Computed values

ThOSe in P4/nmm, (100) surface by r²SCAN+rVV10 -> IE (semilocal DFT) 4.38 eV, CBM depth below vacuum (semi-local functional) 3.21 eV
Zr3Pb2H4 in I4/mmm by DFT-r2SCAN -> atomic volume 14 Å3/atom
Ba3PtO in P3m1 by r²SCAN+rVV10 -> magnetic moment per atom 0.0 μB per atom
HfZrO2 in P-6 by DFT-r2SCAN -> magnetic moment per atom 0.0 μB per atom
NdNiRuAs2 in P4/nmm, (112) surface by RPBE -> carbon adsorption energy calculated with the RPBE functional 1.31 eV, oxygen adsorption energy calculated with the RPBE functional -0.52 eV, carbon adsorption energy minus oxygen adsorption energy calculated with the RPBE functional 1.83 eV
BaScCu4 in P6/mmm by DFT-PBE -> magnetic moment per atom 0.0 μB per atom
Al2CCl2 in R-3m by optB86b-vdW -> magnetic moment per atom 0.0 μB per atom
Pb3TiO6 in R3 by rev-vdW-DF2 -> density 9.12 g/cm3
RuAl (B2) phase at Al richness 1 by PBE surface energies in the Wulff construction -> share of {100} facets 90.1 %
LaCoCu4 in Cmmm by DFT-r2SCAN -> E_f -0.1 eV atom⁻¹
Y3O4Cl in P4/mmm by DFT-r2SCAN -> density 4.53 g/cm3, energy of cohesion 6.66 eV atom⁻¹
Ni2Th2CmN5 in Immm, neutral N vacancy, N-rich by DFT-r2SCAN -> energy of formation 0.2 eV